Calculated properties

* Rb2HgO2 (space group I4/mmm): r2SCAN meta-GGA shear modulus 13 GPa, Young modulus 33 GPa
* Hg2AsBr (space group #122): r2SCAN+rVV10 shear modulus 4 GPa, Young modulus 12 GPa
* ZrMn2CoIr4Ga2 (space group P4/mmm): r2SCAN meta-GGA shear modulus 103 GPa, Young modulus 267 GPa
* Nb2CoB2 (space group #127): r2SCAN meta-GGA shear modulus 174 GPa, Young modulus 425 GPa